{"compound": "orthorhombic ordered Hf0.25Zr0.25Ti0.5O2", "space_group": "C222", "method": "revPBE", "remark": "doubtful: it includes the strain energy of another functional's geometry", "E_mix (ref. HfTiO4 and ZrTiO4, both I-4m2) [meV atom⁻¹]": 0.287}